crystal	symmetry	case	functional	result
Pb₃TiSn₂O₉	P3m1	Bi_{Pb} (site 3 of 3), 1 in 6	r2SCAN	substitution energy 2.06 eV
TaRu2RhAl2	P4mm	neutral Al vacancy (next to 5 Al, 4 Rh, 4 Ru and 1 Ta), 48-atom cell	r2SCAN	mean outward shift of the defect site's first shell of neighbours -0.029 Å; largest shift of a host atom 0.111 Å